DFT results

Task: estimate the r2SCAN+rVV10 result for the reaction 1/2 F2(g) → F(surface) on F-covered Ag(111) at a coverage of 3.5 F atoms/nm², starting from the clean surface (simulation cell with a 0.86 nm² cross-section parallel to the surface) (remark: this method missed its lab check).
Answer: ΔE$_{r}$ averaged over coverage from 0 to this value -2.90 eV and mean energy change of the reaction on going from 1.2 nm⁻² to this coverage -2.88 eV

Q: What does r2SCAN ΔSCF on r2SCAN+rVV10 geometries give for a P atom (bonded to 3 H, and to Zr of the surface) of intact adsorbed PH3 on monoclinic ZrO$_{2}$($\bar{1}$11) hydroxylated to 4.5 bridged OH groups/nm² (at a coverage of 0.75/nm²) (remark: its lab check passed, but had no case like this)?
A: The P 2p3/2 BE (vs. E$_{vac}$ of the adsorbate-free surface, one-point calibration to experiment) is 136.18 eV.